{"compound": "InCp adsorbed on hydroxylated β-Ga2O3(010), with 5.8 terminal OH and 5.8 bridging OH per nm²", "system": "adsorbed without dissociation, 0.73/nm²", "method": "rev-vdW-DF2//r²SCAN+rVV10", "remark": "not checked against measurements", "E_slab+ads − E_slab − E_ads,free [eV]": -0.64}
{"compound": "tetragonal (P42/nmc) Hf0.25Zr0.75O2 with uncompensated vacancies on 3.12% of the O sites", "system": "stress-free, one quasi-random Zr24Hf8O62 cell", "method": "PBEsol", "remark": "the same calculation in r2SCAN+rVV10 missed its lab check", "average clamped static dielectric constant": 56.9, "smallest principal value of ε_r^S (static)": 19.7, "second-largest principal static permittivity at constant strain": 74.9, "largest principal static ε_r at constant strain": 76.2}
{"compound": "6-cation-layer unsupported (112) slab of anatase TiO₂ (space group I41/amd)", "system": "double-sided H₂O adsorption, 2 per side per 29 Å² cell", "method": "r²SCAN+rVV10", "remark": "not checked against measurements; sensitive to the arrangement of H; the k-mesh can miss a band edge", "ionization energy averaged over both surfaces [eV]": 6.61, "χ (mean of both faces) [eV]": 3.91, "calculated band gap (counting any surface states) [eV]": 2.70}
{"compound": "bare Si(100) slab with p(2×2) dimer buckling", "system": "surface Si atom (bonded to 3 Si, and to I of the adsorbate; 0.5 Å below the adsorbate-free surface's top heavy atom; one of 3 alike) beside reacted TiI4 (split into I3Ti (on Si) and I (on Si)), adsorbed at an areal density of 0.85/nm²", "method": "HSE06 ΔSCF on r²SCAN+rVV10 geometries", "remark": "its lab check passed, but had no case like this; other products may be lower", "Si 2p3/2 BE (vs. E_vac of the adsorbate-free surface, one-point calibration to experiment) [eV]": 105.12, "XPS chemical shift of Si 2p3/2 from the substrate component [eV]": 0.83}
{"compound": "interstitial oxygen in amorphous InGaZnO₄ quenched at 3 K/ps", "system": "charge -2, as an oxide ion, with O bonded to Ga at 2.00 Å, Ga at 2.01 Å, In at 2.13 Å, In at 2.28 Å", "method": "r2SCAN", "remark": "a learned potential made the glass", "highest harmonic vibrational frequency of the defect atoms (host fixed) [cm⁻¹]": 568, "Bader partial charge on that oxygen [e]": -1.32}
{"compound": "a-InGaZnO (In:Ga:Zn = 5:1:6)", "system": "O atom (bonded to 3 In and 1 Zn; to 2 In and 1 Zn without the defect; 3.42 Å from the defect) at an O vacancy holding one H (charge -1; as H on metal; the missing O was bonded to 2 In and 2 Zn; nearest metals Zn at 2.0 Å, Zn at 2.1 Å, In at 2.1 Å, In at 2.3 Å and In at 3.7 Å)", "method": "r2SCAN", "remark": "not checked against measurements; a learned potential made the glass; metals trap two of the electrons, and in HSE06 such forms are almost never as stable as charge +1; includes a lasting rearrangement of the glass; without the cell's charged background, about 0.2 eV higher per unit of positive charge; with the core hole its sign may differ", "O 1s binding energy shift in the initial-state approximation, relative to the O mean in the pristine film [eV]": 0.15, "initial-state oxygen 1s core-electron binding energy minus that of the same atom without the defect [eV]": 0.42}
{"compound": "gaseous Ta(NtBu)F2", "system": "name: (tert-butylimido)difluorotantalum", "method": "binary-encounter-Bethe (BEB) theory on Hartree-Fock orbitals with an ωB97M-V threshold", "remark": "not checked against measurements; Hartree-Fock's electronic state may differ from DFT's", "total cross section for ionization by electron impact at 70 eV [Å²]": 17.7, "total cross section for ionization by electron impact at 100 eV [Å²]": 17.7, "total cross section for ionization by electron impact at 200 eV [Å²]": 14.7, "total cross section for ionization by electron impact at 500 eV [Å²]": 8.92, "total cross section for ionization by electron impact at 1000 eV [Å²]": 5.49}
{"compound": "BH₃ on an initially clean (010) face of NiSi, orthorhombic Pnma cell, shortest axis b", "system": "adsorbed without dissociation, 0.89/nm²", "method": "r²SCAN+rVV10", "remark": "the thin slab distorts; the surface is metastable, as it has a lower form", "deformation energy of the substrate [eV]": 0.14, "deformation energy of the adsorbate [eV]": 1.28, "adsorbate-surface interaction energy relative to the deformed fragments [eV]": -3.47, "non-local van der Waals contribution to the adsorption energy [eV]": -0.16, "ΔZPE of adsorption [eV]": 0.07, "maximum harmonic frequency of the adsorbate [cm⁻¹]": 2597}
{"compound": "amorphous In-Ga-Zn oxide (In:Ga:Zn = 1:4:1)", "system": "Ga atom (neighbours O at 1.81, 1.83, 1.83 and 1.87 Å; nearest metal Ga at 2.89 Å), defect-free, quenched sample 1", "method": "LAK ΔSCF on r²SCAN geometries", "remark": "not checked against measurements; a learned potential made the glass", "Ga 2p core-level shift (CLS) from the mean Ga binding energy in the pristine film [eV]": -0.06}
{"compound": "CN adsorbed on Si-terminated TiSi(210) (axes b < c < a)", "method": "r²SCAN+rVV10//rev-vdW-DF2", "remark": "the same calculation in rev-vdW-DF2 missed its lab check", "E_form (ref. CH₄(g), NH₃(g), H₂(g)) [eV]": 2.29}
{"compound": "an isolated pair of neutral Y and Cd atoms", "system": "lowest electronic state found, positive if the Cd end is positive", "method": "scalar-relativistic r²SCAN", "permanent dipole moment (PDM) at R = 2.2 Å [D]": -2.05, "permanent dipole moment (PDM) at R = 2.4 Å [D]": -1.90, "permanent dipole moment (PDM) at R = 2.6 Å [D]": -1.85, "permanent dipole moment (PDM) at R = 2.8 Å [D]": -0.17, "permanent dipole moment (PDM) at R = 3 Å [D]": -0.21}
{"compound": "CHCCHCO adsorbed on Rh(111)", "method": "detailed balance with unit sticking on rev-vdW-DF2", "remark": "this method missed its lab check on binding energies", "log10 of the desorption rate constant in s⁻¹ at 200 °C": -23.7, "log10 of the desorption rate constant in s⁻¹ at 300 °C": -16.1, "log10 of the desorption rate constant in s⁻¹ at 400 °C": -10.7}
{"compound": "a (001) superlattice of rutile TiO2 and GeO2", "system": "2 and 1 cation planes in turn, stress-free, space group P21/c, the ideal rutile cell's axes a ≤ b", "method": "PBEsol", "remark": "not checked against measurements", "lattice parameter a [angstrom]": 4.538, "length of lattice vector b [angstrom]": 4.539, "lattice parameter c [angstrom]": 2.933, "volume per f.u. [Å³]": 30.21, "max(abs(α − 90°), abs(β − 90°), abs(γ − 90°)) [deg]": 0.2}
{"compound": "reaction Ni(iPr-dad)* → Ni* + iPr-dad* on Al/Ni-terminated NiAl(110)", "system": "iPr-dad: 1,4-diisopropyl-1,4-diazabutadiene", "method": "r²SCAN+rVV10//rev-vdW-DF2", "remark": "the same calculation in rev-vdW-DF2 missed its lab check; only an estimate, as no saddle converged", "forward barrier E_a,fwd, referenced to the adsorbed reactant [eV]": 0.40}
{"compound": "C at the Σ11 (113)[1-10] STGB in bcc Mo", "system": "area per solute atom of 0.99 nm²", "method": "RPBE", "remark": "the same calculation in r2SCAN missed its lab check", "impurity segregation energy at the preferred site with respect to an interstitial position in bulk Mo (negative = exothermic) [eV]": -2.78}
{"compound": "Pt(C5H7O2)2 at the bare Cu(111) surface", "system": "adsorbed without dissociation, 0.67/nm²", "method": "r²SCAN+rVV10", "sum of the net atomic Bader charges over the adsorbate [e]": -0.05, "work function change upon adsorption [eV]": -1.22}
{"compound": "methylated amorphous SiO₂ with 2.8 Si-CH₃/nm² and 1.4 OH/nm² (model of SiOCH)", "system": "trimethoxy(phenyl)silane adsorbed, 1.45 nm² of surface per supercell", "method": "r²SCAN+rVV10", "remark": "one patch of a glass that a learned potential made; the slab may have a lower form", "change in the cell's dipole moment on adsorption (positive if its positive end points outward) [e Å]": -0.14, "zero-point correction to the adsorption energy, ΔE_ZPE [eV]": 0.06, "adsorption entropy ΔS_ads at 250 °C and 1 bar, harmonic approximation [J/(mol K)]": -223}
{"compound": "Ca₂Cu", "space_group": "Pnma", "system": "geometry optimized at the r²SCAN level, axis convention b < a < c", "method": "HSE06 + Boltzmann transport with a constant mean free path", "remark": "the same calculation in r2SCAN missed its lab check; without dispersion, so weakly bound layers or chains may lie too far apart", "ordinary low-field Hall coefficient R_H for B ∥ a at 295 K (negative for electrons) [×10⁻¹⁰ m³/C]": -0.817, "ordinary low-field Hall coefficient R_H for B ∥ b at 295 K (negative for electrons) [×10⁻¹⁰ m³/C]": 3.73, "low-field ordinary Hall coefficient R_H at 295 K for B ∥ c [×10⁻¹⁰ m³/C]": 0.420, "295 K ordinary Hall coeff. (low field, avg. over directions, − for electrons, + for holes) [×10⁻¹⁰ m³/C]": 1.11}
{"compound": "aluminum", "space_group": "Fm-3m", "system": "Co solute–vacancy exchange jump into a neighboring Al site, jump vector (0, 0.5, 0.5) in fractional coordinates, jump length 2.83 Å", "method": "PBEsol + a wind-force scattering model", "remark": "the same calculation in r2SCAN missed its lab check; the functionals differ widely", "wind effective charge–resistivity product K for current along the hop direction (negative if the atom is pushed with the electrons) [μΩ cm]": -663}
{"compound": "2H-phase WS₂ (P63/mmc) with 6.25% substitution of Br for S (dopant density 2.3×10²¹ cm⁻³)", "system": "layered bulk, periodic dopants (q = 0), undoped r2SCAN+rVV10 cell, w/o SOC", "method": "HSE06 on r²SCAN+rVV10 geometries", "remark": "this method missed its lab check", "calculated bandgap shift of the undoped host with the same number of added electrons and a uniform compensating background [eV]": -0.037}
{"compound": "gas-phase reaction WF5(NCO) → WF5 + NCO", "method": "a collision-limit estimate on r²SCAN-D4//PBE0-D3(BJ)", "remark": "not checked against measurements", "upper-limit estimate of log10(k_∞ / s⁻¹) at T = 200 °C": -23.0, "upper-limit estimate of log10(k_∞ / s⁻¹) at T = 300 °C": -15.5, "upper-limit estimate of log10(k_∞ / s⁻¹) at T = 400 °C": -10.3}
{"compound": "the gas-phase reaction Hf(NMe2)3(NEtMe) → Hf(NMe2)3 + NEtMe", "method": "ωB97M(2)//PBE0-D3(BJ)", "remark": "not checked against measurements", "bond dissociation enthalpy at 298 K [kJ/mol]": 400.9}
{"compound": "gas-phase dissociative electron attachment e⁻ + SiMe2(NMe2) → SiMe2 + NMe2⁻", "method": "PBE0-D3(BJ)//ωB97X-D3(BJ)", "remark": "not checked against measurements", "thermodynamic threshold energy at 0 K [eV]": 2.57}
{"compound": "gas-phase reaction SiBr3Cl → SiBr3 + Cl", "method": "a collision-limit estimate on ωB97M(2)//PBE0-D3(BJ) with Lindemann falloff", "remark": "not checked against measurements", "log10 of the upper limit to the rate constant in s⁻¹ at 300 °C in 100 Pa of N₂": -23.4}